We ran HSE06 on the neutral H<sub>i</sub> defect in Y<sub>2</sub>O<sub>2</sub>Te [No. 139] (25-atom cell, from the pure elements) (remark: doubtful: it includes the strain energy of another functional's geometry) and found that its defect formation energy is 1.5 eV.

When MgZn5S5Se [Cm] is calculated with HSE06, the computed widest DOS gap near the Fermi level E<sub>F</sub> is 3.101 eV and the computed ε(lowest unoccupied) − ε(highest occupied) is 3.101 eV.

When a neutral Al-on-Ti antisite (site 5 of 6) in Ti6Cu5Al [P4mm] (48-atom cell, from the pure elements) is calculated with r2SCAN+rVV10, the defect formation energy is -0.1 eV.

When the Mg<sub>Ti</sub> defect in TiWMn<sub>4</sub> [No. 216] (1 in 4) is calculated with HISS, the density of states N(E) averaged over approximately E<sub>F</sub> ± 0.4 eV is 0.653 states/eV per atom.